First-principles data

We ran B3LYP-D4/C-PCM on the second TS for breaking the Si-Si bond of SiH2(SiH3)-SiH3 (model cluster for silicon) by F⁻ ion in water (4 further explicit waters, etchant at 1 mol/L, associative path; at this point: Si-O forms and Si-Si breaks) and found that its Si–Si_LG distance (LG: leaving group) is 3.943 Å, its modulus of the imaginary frequency ωi is 72 cm-1, its r(Si–O, forming) is 3.448 Å and its ∠(incoming group···central atom–leaving group) is 54 degrees.
We ran B3LYP-D4/C-PCM on the first transition structure for solution-phase (water) oxidation of the Si–Si linkage of SiH2(SiH3)–SiH3, a silicon cluster model, by HO2⁻ (2 further explicit waters, etchant at 1 mol/L, multistep oxidation; at this point: Si-O forms) (remark: the vibrations don't confirm a saddle) and found that its Si–Si_LG distance (LG: leaving group) is 2.337 Å and its modulus of the imaginary frequency ωi is 25 cm-1.